First-principles data

formula & case & method & remark & result \\
\hline
vacancy-compensated Ca-doped Pca2₁ Hf0.5Zr0.5O2, Ca on 3.12% of cation sites and vacancies on 1.56% of O sites & (001) film, +2% epitaxial strain, one Zr16Hf15CaO63 SQS supercell & DFT-LDA & not checked against measurements & lattice parameter a 5.303 Å; unit-cell dimension along the b axis 5.101 Å; lattice constant c 4.969 Å \\
zinc blende AlN with Ca on 4.17% of the cation sites and V on 2.08% of the cation sites & stress-free, one quasi-random Al45Ca2VN48 cell & r2SCAN meta-GGA & not checked against measurements & lattice parameter a 4.408 Å \\
perovskite SrTiO3 with 1 Ge for Ti in 8 formula units & stress-free, space group R-3, pseudocubic axes a ≤ b ≤ c & r2SCAN+rVV10 & not checked against measurements; its symmetry isn't settled & lattice parameter a 3.884 Å; length of lattice vector b 3.884 Å; lattice parameter c 3.884 Å; formula-unit volume 58.58 Å^3; average M–X–M angle between connected octahedra 175.1 degrees \\
wurtzite AlN with Mg on 4.17% of the cation sites and V on 2.08% of the cation sites & stress-free, one quasi-random Al45Mg2VN48 cell & HSE06 hybrid DFT & not checked against measurements & lattice parameter a 3.118 Å; lattice constant c 4.976 Å \\
Si-doped polar orthorhombic (Pca2_1) ZrO2 with Si on 6.25% of cation sites, the dopants filling adjacent cation planes normal to the polar phase's c axis in turn & fully relaxed Zr30Si2O64 supercell & r2SCAN+rVV10 & not checked against measurements & lattice parameter a 5.302 Å; unit-cell dimension along the b axis 5.039 Å; lattice constant c 5.064 Å \\
Al/W co-substituted Pca2₁ ZrO2 (Al on 6.25% of cation sites, W on 3.12% of cation sites) & zero stress, one Zr29Al2WO64 special quasirandom structure (SQS) & r2SCAN meta-GGA & not checked against measurements & lattice parameter a 5.320 Å; unit-cell dimension along the b axis 5.041 Å; lattice constant c 5.081 Å \\
perovskite SrTiO3 with 1 N for O and 1 F for O in 8 formula units & lowest arrangement found, stress-free, space group P1, pseudocubic axes a ≤ b ≤ c & DFT-LDA & not checked against measurements; its symmetry isn't settled & lattice parameter a 3.839 Å; length of lattice vector b 3.839 Å; lattice parameter c 3.909 Å; formula-unit volume 57.60 Å^3; average M–X–M angle between connected octahedra 169.9 degrees; maximum lattice angle deviation from 90° 0.1 degrees \\
Zn/Si co-substituted wurtzite AlN with cation-site fractions of 8.33% Zn and 8.33% Si & (0001) film, -1% epitaxial strain, one Al40Zn4Si4N48 SQS supercell & r2SCAN+rVV10 & not checked against measurements & lattice parameter a 3.070 Å; lattice constant c 5.016 Å \\
layered hexagonal phase of Al0.83Sc0.17N with an yttrium cation fraction of 8.33%, constrained to stay flat & zero stress, one Al36Sc8Y4N48 special quasirandom structure (SQS) & r2SCAN+rVV10 & not checked against measurements & lattice parameter a 3.417 Å; lattice constant c 4.315 Å \\
wurtzite AlN with Ca on 16.7% of the cation sites and Zr on 16.7% of the cation sites & (0001) film at -3% biaxial strain, one quasi-random Al32Ca8Zr8N48 cell & DFT (PBEsol) & not checked against measurements & lattice parameter a 3.211 Å; lattice constant c 5.300 Å \\
Hf-doped wurtzite ZnO with Hf on 4.17% of cation sites and charge-compensating vacancies on 4.17% of cation sites & zero stress, one Zn44Hf2O48 special quasirandom structure (SQS) & r2SCAN+rVV10 & not checked against measurements & lattice parameter a 3.247 Å; lattice constant c 5.131 Å \\
Ca/Hf co-substituted wurtzite AlN with cation-site fractions of 4.17% Ca and 4.17% Hf & zero stress, one Al44Ca2Hf2N48 special quasirandom structure (SQS) & r2SCAN meta-GGA & not checked against measurements & lattice parameter a 3.157 Å; lattice constant c 5.014 Å \\
wurtzite AlN with 33.3% Y on the cation sublattice & (0001) film, +3% epitaxial strain, one Al32Y16N48 SQS supercell & r2SCAN meta-GGA & not checked against measurements & lattice parameter a 3.451 Å; lattice constant c 5.020 Å \\
layered hexagonal phase of Al0.83Sc0.17N with a lanthanum cation fraction of 4.17%, constrained to stay flat & zero stress, one Al38Sc8La2N48 special quasirandom structure (SQS) & r2SCAN meta-GGA & not checked against measurements & lattice parameter a 3.413 Å; lattice constant c 4.297 Å \\
Si-doped wurtzite Al0.75Sc0.25N with Si on 6.25% of cation sites and charge-compensating vacancies on 2.08% of cation sites & zero stress, one Al32Sc12Si3N48 special quasirandom structure (SQS) & DFT-LDA & not checked against measurements & lattice parameter a 3.194 Å; lattice constant c 4.939 Å \\
Li/Nb co-substituted wurtzite GaN with cation-site fractions of 16.7% Li and 16.7% Nb & zero stress, one Ga32Li8Nb8N48 special quasirandom structure (SQS) & HSE06 hybrid DFT & not checked against measurements & lattice parameter a 3.263 Å; lattice constant c 5.140 Å \\
planar-constrained hexagonal h-AlN doped with Hf on 6.25% of cation sites and charge-balanced by 2.08% cation vacancies & zero stress, one Al44Hf3N48 special quasirandom structure (SQS) & DFT (PBEsol) & not checked against measurements & lattice parameter a 3.327 Å; lattice constant c 4.205 Å \\
wurtzite-structure AlN alloyed with B at 16.7% cation-site occupancy, B atoms filling entire columns along c & fully relaxed Al40B8N48 supercell & r2SCAN+rVV10 & not checked against measurements & lattice parameter a 3.021 Å; lattice constant c 4.821 Å \\
a (001) superlattice of rutile TiO2 and GeO2 & 3 and 3 cation planes in turn, stress-free, space group Amm2, the ideal rutile cell's axes a ≤ b & DFT-LDA & not checked against measurements & lattice parameter a 4.460 Å; length of lattice vector b 4.460 Å; lattice parameter c 2.913 Å; formula-unit volume 28.97 Å^3; maximum lattice angle deviation from 90° 0.3 degrees \\
layered hexagonal phase of GaN with an erbium cation fraction of 50%, constrained to stay flat & zero stress, one Ga24Er24N48 special quasirandom structure (SQS) & DFT-LDA & not checked against measurements & lattice parameter a 3.615 Å; lattice constant c 4.710 Å \\
Ca/Si co-substituted wurtzite Al0.75Sc0.25N with cation-site fractions of 4.17% Ca and 4.17% Si & zero stress, one Al32Sc12Si2Ca2N48 special quasirandom structure (SQS) & r2SCAN+rVV10 & not checked against measurements & lattice parameter a 3.239 Å; lattice constant c 5.019 Å \\
zb-GaN:Ca,Ta with Ca on 16.7% and Ta on 8.33% of cation sites & zero stress, one Ga36Ca8Ta4N48 special quasirandom structure (SQS) & DFT-LDA & not checked against measurements & lattice parameter a 4.599 Å \\
perovskite (SrTiO3)_4 containing 1 substitutional Ba at Sr positions & (111) film clamped to the lattice of SrRuO3, space group Pm, pseudocubic axes a ≤ b ≤ c & DFT (PBEsol) & not checked against measurements; for one orientation of the dopants & lattice parameter a 3.908 Å; length of lattice vector b 3.911 Å; lattice parameter c 3.911 Å; formula-unit volume 59.79 Å^3; average M–X–M angle between connected octahedra 175.0 degrees; maximum lattice angle deviation from 90° 0.3 degrees \\
rock salt-type AlN:Ga (83.3% of cations) & zero stress, one Ga40Al8N48 special quasirandom structure (SQS) & r2SCAN meta-GGA & - & lattice parameter a 4.191 Å \\